Calculated properties

## V_Ga near the interface of HfO2 with the (110) face of GaAs, 7.1 Å into the GaAs from interface 2, the lower (110) face of GaAs against HfO2, at a site bonded to 4 As
HSE results
remark: one site in one model; shallow levels aren't counted; the defect moves or rebonds away from this site
stable charge with the Fermi level at the VBM of GaAs: 3 e
stable charge with the Fermi level at the CBM of GaAs: -3 e

## an As vacancy near the interface of pseudomorphic Al0.25Ga0.75As on GaAs(001), 9.2 Å into the GaAs from interface 1, at a site bonded to 4 Ga
HSE results
remark: one site in one model; shallow levels aren't counted; the defect moves or rebonds away from this site
stable charge with the Fermi level at the VBM of GaAs: 1 e
stable charge with the Fermi level at the CBM of GaAs: -3 e

## As_Ga near the Al2O3/As-terminated GaAs(001) interface, 5.2 Å into the GaAs from interface 2, the lower As-terminated (001) face of GaAs against Al2O3, at a site bonded to 4 As
HISS results
remark: one site in one model; shallow levels aren't counted
stable charge with the Fermi level at the VBM of GaAs: 2 e
stable charge with the Fermi level at the CBM of GaAs: 0.00 e